Simulation summary

## Mn4GaC2As (P-6m2), (11-20) surface, 7.3 Å film
hybrid DFT (HSE06) results
D(E) averaged from about 0.2 eV below to about 0.2 eV above E_F: 0.319 states/eV per atom
spin polarisation near the Fermi level: 12.08 %
maximum local spin moment: 3.171 μB

## YZn3, thin film exposing the (001) face, about 10 Å thick, with Hg for the outermost Zn
DFT-PBEsol results
D(E) averaged from about 0.2 eV below to about 0.2 eV above E_F: 0.561 states/eV per atom

## SrScIn (P4/nmm, tetragonal)
DFT-PBEsol results
D(E) averaged from about 0.2 eV below to about 0.2 eV above E_F: 0.698 states/eV per atom
shear modulus (VRH average): 17.63 GPa
isotropic Young's modulus in the Voigt–Reuss–Hill (VRH) scheme: 45.51 GPa
elastic constant C11: 58.36 GPa
elastic constant C12: 16.74 GPa
elastic constant C13: 30.99 GPa

## Sr2Pd (101) surface (I4/mcm, tetragonal), 10.1 Å film
DFT (LDA) results
D(E) averaged from about 0.2 eV below to about 0.2 eV above E_F: 0.542 states/eV per atom

## HfPo (Fm-3m), (001) surface, 5.9 Å film
r²SCAN+SOC results
remark: doubtful
D(E) averaged from about 0.2 eV below to about 0.2 eV above E_F: 0.814 states/eV per atom

## IrCo5 (010) surface (Cm, monoclinic), 7.6 Å film
hybrid DFT (HSE06) results
D(E) averaged from about 0.2 eV below to about 0.2 eV above E_F: 0.269 states/eV per atom
spin polarisation near the Fermi level: -22.94 %
maximum local spin moment: 2.158 μB

## Sc3C (11-20) surface (R-3m, rhombohedral), 9.8 Å film
DFT-PBEsol results
D(E) averaged from about 0.2 eV below to about 0.2 eV above E_F: 1.175 states/eV per atom

## Zr2Ni4ZnAl (10-10) surface (P-3m1, trigonal), 14.1 Å film
hybrid DFT (HSE06) results
D(E) averaged from about 0.2 eV below to about 0.2 eV above E_F: 0.459 states/eV per atom

## BaAu2GaAl (100) surface (I-4m2, tetragonal), 4.5 Å film
DFT-PBEsol results
D(E) averaged from about 0.2 eV below to about 0.2 eV above E_F: 0.952 states/eV per atom

## ZrNbN (110) surface (P4/nmm, tetragonal), 9.3 Å film
DFT-PBEsol results
D(E) averaged from about 0.2 eV below to about 0.2 eV above E_F: 0.609 states/eV per atom

## W2TiVO8 (100) surface (Imm2, orthorhombic), 10.1 Å film
DFT (r2SCAN) results
D(E) averaged from about 0.2 eV below to about 0.2 eV above E_F: 0.254 states/eV per atom
spin polarisation near the Fermi level: -10.75 %
maximum local spin moment: 1.359 μB

## LaPdSi (100) surface (I4_1md, tetragonal), 8.5 Å film
vdW-DF2 results
D(E) averaged from about 0.2 eV below to about 0.2 eV above E_F: 0.615 states/eV per atom

## VCr2Mn (100) surface (I4/mmm, tetragonal), 8.0 Å film
r²SCAN-L results
D(E) averaged from about 0.2 eV below to about 0.2 eV above E_F: 1.058 states/eV per atom

## Sc2ZrZn, thin film exposing the (110) face, about 9 Å thick (on the ordered crystal's own axes), with Al for the outermost Sc
DFT (LDA) results
remark: doubtful
D(E) averaged from about 0.2 eV below to about 0.2 eV above E_F: 0.716 states/eV per atom

## ScHf2Zn9, thin film exposing the (100) face, about 8 Å thick (on the ordered crystal's own axes), with Ga for the outermost Zn
DFT-PBEsol results
D(E) averaged from about 0.2 eV below to about 0.2 eV above E_F: 0.806 states/eV per atom

## RhSn4 (Ccce, orthorhombic)
mTASK results
D(E) averaged from about 0.2 eV below to about 0.2 eV above E_F: 0.301 states/eV per atom

## V8W (I4/mmm)
hybrid DFT (HSE06) results
D(E) averaged from about 0.2 eV below to about 0.2 eV above E_F: 1.125 states/eV per atom

## Nb4VIr5 (P4/mmm), (110) surface, 6.0 Å film
DFT (r2SCAN) results
D(E) averaged from about 0.2 eV below to about 0.2 eV above E_F: 0.925 states/eV per atom

## Co4Ni8Cu (100) surface (C2/m, monoclinic), 7.7 Å film
DFT (r2SCAN) results
D(E) averaged from about 0.2 eV below to about 0.2 eV above E_F: 0.997 states/eV per atom
spin polarisation near the Fermi level: -67.41 %
maximum local spin moment: 2.135 μB

## Ru3GaAl2 (Cmmm), (010) surface, 12.6 Å film
DFT-PBEsol results
D(E) averaged from about 0.2 eV below to about 0.2 eV above E_F: 0.995 states/eV per atom

## UCu2As2 (11-20) surface (P-3m1, trigonal), 4.0 Å film
DFT (r2SCAN) results
D(E) averaged from about 0.2 eV below to about 0.2 eV above E_F: 0.444 states/eV per atom
spin polarisation near the Fermi level: 46.11 %
maximum local spin moment: 2.317 μB

## LaRh2P2 (100) surface (P4/nmm, tetragonal), 6.2 Å film
hybrid DFT (HSE06) results
D(E) averaged from about 0.2 eV below to about 0.2 eV above E_F: 0.336 states/eV per atom

## YPd2Au8 (100) surface (C2/m, monoclinic), 14.4 Å film
WC results
D(E) averaged from about 0.2 eV below to about 0.2 eV above E_F: 0.367 states/eV per atom

## VRu3 (10-10) surface (P6_3/mmc, hexagonal), 4.7 Å film
DFT (r2SCAN) results
D(E) averaged from about 0.2 eV below to about 0.2 eV above E_F: 1.392 states/eV per atom

## Pd8ZnIn2, (110) film, about 12 Å thick (on the ordered crystal's own axes), with Cd for the outermost In
DFT (r2SCAN) results
D(E) averaged from about 0.2 eV below to about 0.2 eV above E_F: 0.398 states/eV per atom

## Mg4Pt2PdAg (R-3m)
DFT-PBEsol results
D(E) averaged from about 0.2 eV below to about 0.2 eV above E_F: 0.331 states/eV per atom
shear modulus (VRH average): 28.31 GPa
isotropic Young's modulus in the Voigt–Reuss–Hill (VRH) scheme: 78.15 GPa
elastic constant C11: 181.8 GPa
elastic constant C12: 83.21 GPa
elastic constant C13: 61.51 GPa

## VNi6Ge6 (10-11) surface (P6/mmm, hexagonal), 3.8 Å film
DFT-PBEsol results
D(E) averaged from about 0.2 eV below to about 0.2 eV above E_F: 0.806 states/eV per atom
spin polarisation near the Fermi level: -2.45 %
maximum local spin moment: 0.890 μB

## SrCuO2 (Cmcm), (100) surface, 5.4 Å film
hybrid DFT (HSE06) results
D(E) averaged from about 0.2 eV below to about 0.2 eV above E_F: 0.274 states/eV per atom

## Ta (001) surface (Im-3m, cubic), 11.5 Å film
r²SCAN+SOC results
D(E) averaged from about 0.2 eV below to about 0.2 eV above E_F: 0.949 states/eV per atom

## Mg4ZnSn3 (110) surface (P4/mmm, tetragonal), 6.8 Å film
DFT-PBEsol results
D(E) averaged from about 0.2 eV below to about 0.2 eV above E_F: 0.418 states/eV per atom

## BaMg2Si2 (100) surface (I4/mmm, tetragonal), 9.2 Å film
DFT-PBEsol results
D(E) averaged from about 0.2 eV below to about 0.2 eV above E_F: 0.319 states/eV per atom

## Ir2CoNi, thin film exposing the (100) face, about 7 Å thick, with Pt for the outermost Co
hybrid DFT (HSE06) results
D(E) averaged from about 0.2 eV below to about 0.2 eV above E_F: 0.495 states/eV per atom
spin polarisation near the Fermi level: 3.31 %
maximum local spin moment: 2.210 μB